InP in F-43m, Se_P at the (111) intrinsic stacking fault, net charge +1 e by r2SCAN (VASP) => Bader charge of Se (on the site nearest the fault plane) -0.8 e, shortest Se-In distance (on the site nearest the fault plane) 2.742 Å, displacement of Se off its site (on the site nearest the fault plane) 0.01 Å, Bader charge of Se (far from the fault) -0.8 e, shortest Se-In distance (far from the fault) 2.741 Å, displacement of Se off its site (far from the fault) 0.00 Å
gaseous Ir(Me-amd)(C2H4)2, Me-amd: N,N'-dimethylacetamidinato by ωB97M-V//PBE0-D3(BJ) => ground-state spin multiplicity 1
added Mo atom in a-SiO2, charge state q = +1, arithmetic mean over cells by r2SCAN meta-GGA (remark: a learned potential made the glass) => Bader charge of Mo (at the transition state of migration) 0.95 e, net spin moment (at the transition state of migration) 4 μB, distance from Mo to its nearest atom (at the transition state of migration) 2.29 Å, strain energy of the glass (at the transition state of migration) 1.34 eV
Mo_n cluster (n = 6) adsorbed on a 1T-phase PtSe2 monolayer, non-reacted adsorption configuration by rev-vdW-DF2 (remark: the same calculation in r2SCAN+rVV10 missed its lab check; a larger cell may hold a lower, longer shape; rests on an intact structure that is metastable against reacting with the surface; the flat form isn't level) => energy of the heaped or upright form less the flat-lying form -2.12 eV
bare rutile TiO2(110), reaction Ti(acac)* + Hacac(g) → Ti(acac)2* + H* (on O) at a top Ti atom (originally bonded to 5 O), 1.15 nm² cell by rev-vdW-DF2//r2SCAN+rVV10 (remark: not checked against measurements; a state may be metastable; crowded by its periodic images; sensitive to the slab's thickness) => reaction energy of the ligand's uptake -0.16 eV
missing Si atom near the interface of SiO2 with Si(001) (model 3), depth 2.0 Å in Si (interface 2), site coordinated by 4 Si by HSE06 hybrid DFT (remark: one site in one model; one charge is only metastable; the defect moves or rebonds away from this site; includes a wider rearrangement of the stack; not converged with the cell's size; this method missed its lab check; includes rebonding) => mass-weighted displacement ΔQ between the charge states (0/-2) 7.7 amu^½ Å
V_O near the m-ZrO2(001)/a-SiO2 interface, 0.7 Å into the monoclinic ZrO2 from interface 1, total charge +1, reaction: H in the O vacancy → the vacancy + H on a nearby anion by HSE06 hybrid DFT (remark: one path at one site in one model; not checked against measurements) => forward barrier 2.65 eV, reverse barrier 0.04 eV, reaction energy (final less initial state) 2.61 eV
Ru_5 cluster on α-cristobalite SiO2(101) (4.9 NH2/nm²), most stable configuration found, no reaction with the surface by DFT (PBEsol) (remark: the same calculation in r2SCAN+rVV10 missed its lab check; may include a change of the surface itself; an atom lies within the surface; includes the cost of raising sunken adatoms to the surface; a cluster changed between flat and heaped in this method; the surface is metastable, as it has a lower form) => binding energy per atom against isolated adatoms (positive if bound) 1.41 eV, energy to detach one atom as an isolated adatom 2.81 eV
the gas-phase reaction BMe2(dmae) → BMe2 + dmae, dmae: 2-dimethylaminoethoxo by r2SCAN-D4//PBE0-D3(BJ) (remark: not checked against measurements) => bond dissociation enthalpy at 298 K 519.2 kJ/mol
an extra K atom in amorphous Na2Si2O5, charge +1, Fermi level at mid-gap, mean over cells' lowest sites by HSE06 on r2SCAN geometries (remark: not checked against measurements; a learned potential made the glass) => solution energy (against a free K atom) -2.60 eV
clean Ru(0001), inhibitor layer of butylamine (bound by BuNH2 → C4H10N* + ½ H2), simulation cell cross-section 1.57 nm² by RPBE//r2SCAN+rVV10 (remark: r2SCAN+rVV10 missed its lab check on layers' densities and losses) => saturation coverage (until sites run out or further molecules gain over 1.1 eV less than the first) 2.5 molecules per nm²
m-ZrO2, Ga atom occupying a Zr lattice site (Ga_{Zr}), defects of charge -1 at 1×10²⁰ cm⁻³, no scattering by free electrons or holes, mean over crystal directions by HSE06 (partly with r2SCAN force constants) + T-matrix and Boltzmann transport (remark: the same calculation in r2SCAN missed its lab check on dopants that give free carriers; the defect's scattering is probably a little low; the host's anharmonic force constants fit less well than usual) => reduction of the lattice thermal conductivity at 300 K 14 %, added thermal resistivity at 300 K 15 m K/kW
electron-induced heterolytic cleavage InH2 → InH⁺ + H⁻ in the gas phase by r2SCAN-D4//ωB97X-D3(BJ) (remark: not checked against measurements) => thermochemical threshold energy at 0 K 8.76 eV
non-crystalline Si3N4 with 4.3 surface NH2 and 4.3 surface NH per square nanometer, reaction N-H* + Ru(tmm)(CO)3 → N-Ru(CO)3(tmm·H)* (Ru(tmm)(CO)3 = tricarbonyl(trimethylenemethane)ruthenium) at a full inhibitor layer of benzoic acid (bound by PhCOOH + NH2* → C7H5O2* + NH3; 4.3 per nm²), less one molecule per cell,, supercell area 1.16 nm², p_gas = 10 Pa by transition-state theory on r2SCAN+rVV10 (remark: not checked against measurements; from a constrained structure, not a true saddle; its edge-sharing tetrahedra may be unusually reactive; one patch of a glass that a learned potential made; the product can fall back, so it assumes a further step that takes 1 s; the slab has a lower form; the true top may be higher; with estimated vibrations) => log10 of the net rate per site in s⁻¹, ignoring competing reactions (150 °C) -33.7, log10 of the net rate per site in s⁻¹, ignoring competing reactions (250 °C) -29.9, log10 of the net rate per site in s⁻¹, ignoring competing reactions (350 °C) -27.2
Se vacancy with added H near the interface of amorphous HfO2 on monolayer WSe2, defect depth 1.6 Å from interface 1, host monolayer WSe2 by r2SCAN+rVV10 (remark: one site in one model; the same calculation in HSE06 missed its lab check) => transition level above valence band of monolayer WSe2 (0/-1) 0.88 eV
dissociation of adsorbed CH3NHC into adsorbed CH3NC and H on the Al/Co-terminated CoAl(110) surface by rev-vdW-DF2 (remark: not checked against measurements) => reaction energy (each species adsorbed separately) -0.10 eV
the gas-phase ion-pair formation e⁻ + RuCpEt(CO) → RuCpEt⁻ + CO⁺ + e⁻ by r2SCAN-D4//ωB97X-D3(BJ) (remark: not checked against measurements) => thermochemical threshold energy at 0 K 15.91 eV
InGaZnO4 in the amorphous state, O atom (bonded to 1 In, 1 Ga and 1 Zn; 2.54 Å from the defect) at an O vacancy holding one H (charge +1; as H on metal; the missing O was bonded to 1 In and 2 Zn; nearest metals Zn at 2.0 Å, In at 2.1 Å, Zn at 2.3 Å, Ga at 2.8 Å and Ga at 3.0 Å) by LAK on r2SCAN geometries (remark: such values missed their lab check; a learned potential made the glass) => quadrupole coupling C_Q of ¹⁷O 5.35 MHz
w-Al0.75Sc0.25N:(Si,C) with Si substituting 8.33% of cations and C substituting 8.33% of anions, zero stress, one Al32Sc12Si4C4N44 special quasirandom structure (SQS) by DFT-LDA => longitudinal sound speed along c at open circuit 9.12 km/s
Si, H–H defect pair (H_{i}–H_{i}), charge 0, nearly D2d symmetry, local vibrational mode: the 2nd highest of 4, mainly a rattling of the whole H2 molecule by PBEsol at r2SCAN's lattice => harmonic wavenumber (64-site cell, one k-point) 723 cm-1
bare W(110), reaction MoCl5 → MoCl4* + Cl* at a full inhibitor layer of acetylacetone (enol) (bound by Hacac → C5H7O2* + ½ H2; 2.7 per nm²), 1.48 nm² cell, gas at 10 Pa by transition-state theory on rev-vdW-DF2//r2SCAN+rVV10 (remark: not checked against measurements; an unconfirmed saddle; other bonds change too; the inhibitors move aside, over an unknown barrier; with estimated vibrations) => log10 of the rate constant of the reaction from the adsorbed state in s⁻¹ (400 °C) 7.2
SiC in P6_3mc, substitutional V on the Si site at the Si-core 90° Shockley partial in the basal plane, 4H polytype, Burgers vector 1/3⟨1-100⟩, line along ⟨11-20⟩, glide plane (0001), core structure: glide set, with the double-period reconstruction, one defect per 12.3 Å of line by r2SCAN meta-GGA => distance from V to its nearest atom (at the core, charge 0) 2 Å, Löwdin charge of V (at the core, charge 0) 1.15 e, Hirshfeld moment of V (at the core, charge 0) 0.97 μB, distance of its best site from the core's centre (charge 0) 2.0 Å, excess Voronoi volume of its best site in the clean core (charge 0) 8.1 %
clean Mo(110), MoCl5 adsorbed on a full inhibitor layer of methanesulfonic acid (bound by MeSO3H → CH3SO3* + ½ H2; 5.9 per nm²), simulation cell cross-section 1.54 nm² by r2SCAN+rVV10 (remark: not checked against measurements; the adsorbed precursor is ionized, so this holds only at about one per cell) => molecular adsorption energy (negative if bound) -1.52 eV
gaseous HfMe3⁻, anion of: trimethylhafnium by ωB97M-V//ωB97X-D3(BJ) => ground-state spin multiplicity 1
amorphous Al2O3 surface with an OH density of 7.2 nm⁻², reaction SnCl4 → SnCl3* + Cl*, simulation cell cross-section 1.11 nm² by r2SCAN+rVV10 (remark: one patch of a glass that a learned potential made; other bonds change too; the slab has a lower form) => Bader charge of the reacting O atom at the transition state -1.50 e, Bader charge of the reacting Al atom at the transition state 2.58 e, Bader charge of the reacting Sn atom at the transition state 2.27 e, Bader charge of the reacting Cl atom at the transition state -0.83 e
bare (100) face of TiN, reaction AlHMe2 → AlMe2* + H* (AlHMe2 = hydridodimethylaluminium), simulation cell cross-section 1.16 nm² by optB88-vdW//r2SCAN+rVV10 (remark: r2SCAN+rVV10 missed its lab check on barriers) => activation barrier (from the adsorbed state) 1.79 eV, transition-state energy (relative to the separated reactants) -0.52 eV
non-crystalline In-Ga oxide of metal composition In:Ga = 2:1, In atom (bonded to 6 O; to 5 O without the defect; 3.30 Å from the defect) at interstitial H (charge -1; as H on metal; nearest metals In at 1.9 Å, In at 1.9 Å, In at 2.8 Å, In at 3.0 Å and In at 3.3 Å) by r2SCAN meta-GGA (remark: not checked against measurements; a learned potential made the glass; usually not the lowest form at this charge; includes a lasting rearrangement of the glass; without the cell's charged background, about 0.2 eV higher per unit of positive charge; with the core hole its sign may differ) => initial-state In 1s binding-energy shift (relative to its element's mean in the defect-free film) -0.36 eV, initial-state In 1s binding-energy shift (relative to the same atom without the defect) -0.42 eV
Gd-doped wurtzite GaN with Gd on 33.3% of cation sites, single-domain, fully relaxed Ga32Gd16N48 supercell, one special quasi-random structure by HSE06 hybrid DFT (remark: the same calculation in r2SCAN+rVV10 missed its lab check) => piezoelectric constant d33 13.1 pm/V, piezoelectric constant d31 -6.0 pm/V, piezoelectric constant d15 -5.6 pm/V, piezoelectric constant d33,f of a clamped film (along c) 6.99 pm/V
RuAl (CsCl-type) Σ9[1-10](221) STGB with Cu on Ru sites, with 1.25 solute atoms per square nanometre by LAK + Landauer transport (remark: the same calculation in r2SCAN missed its lab check on pure metals' clean boundaries; may not be converged) => specific resistance added to the clean boundary's 0.234 fΩ m², specific resistance 1.13 fΩ m², mean electron reflection probability 61.0 %, Landauer conductance per area 0.5374 ×10¹⁵ S/m²
Al,F-codoped polar orthorhombic HfO2 (Pca2₁) with Al on 12.5% of cation sites and F on 6.25% of anion sites, unstressed, one Hf28Al4O60F4 special quasi-random structure, single-domain, long axis labelled 1, positive 3 along the polarization relative to the fluorite parent phase by DFT-LDA (remark: not checked against measurements; a more distorted form of the stress-free polar phase is lower) => elastic constant C11 337 GPa, elastic constant C22 374 GPa, elastic constant C33 393 GPa, elastic constant C23 132 GPa, elastic constant C13 100 GPa, elastic constant C12 127 GPa
Ce:HfO2, tetragonal P42/nmc, 12.5% cation-site substitution, dopants ordered into adjacent cation planes in turn perpendicular to the polar-phase b axis, Hf28Ce4O64 supercell, cell shape and volume relaxed to zero stress by HSE06 hybrid DFT (remark: the same calculation in r2SCAN+rVV10 missed its lab check; functionals disagree widely) => mean static permittivity (at fixed strain) 85.3, lowest principal static permittivity (at fixed strain) 20.3, middle principal static permittivity (at fixed strain) 111.8, highest principal static permittivity (at fixed strain) 123.8
an antiparallel bilayer of HfS2 on ZrS2 in AbC CbA stacking, sites lettered from the bottom, anions in capitals, strained to a common lattice by HSE06-D3(BJ) on r2SCAN+rVV10 geometries (remark: not checked against measurements; sensitive to the layer spacing, which this method didn't relax) => energy relative to AbC AcB stacking 98.17 meV per unit cell